DFT results

1. amorphous SnO2, reaction Sn-O + H2O → Sn-OH + H-O of one molecule with one Sn-O bond, at one 1.97 Å bond picked for a low product, with the attacked Sn bonded to 5 O, and the leaving O to 2 Sn at an angle of 142° to the bond: rev-vdW-DF2 on r²SCAN+rVV10 geometries (remark: barely checked against measurements; a learned potential made the glass; other bonds change too; probably about 0.2 eV too low, to judge by coupled cluster on molecules; the search is unsure in glasses with a metal; the attacked bond doesn't fully break) TS energy (relative to the isolated molecule and bare glass) 0.09 eV, barrier height from the molecule's lowest-energy configuration adjacent to the bond 0.43 eV